DFT results

Compound; Symmetry; System; Theory; Remark; Result
monoclinic BiInSe₃; C2/m; -; LDA; without LO-TO splitting; highest phonon wavenumber at q = 0 (without LO–TO splitting) 194 cm-1
Al6P4AsSb; Cm; neutral P vacancy (site 4 of 4), 36-atom cell; revTPSS; doubtful; "net spin magnetization integrated over the cell 0.333 Bohr magnetons; maximum local spin moment 0.031 Bohr magnetons"
TaNb3V2C6; C2/m; (100) surface, 4.6 Å film; vdW-DF-C09; -; computed band gap 0.00 eV
tetragonal LiAuO (100) surface; I4/mmm; film thickness 4.6 Å; rev-vdW-DF2; -; workfunction 5.59 eV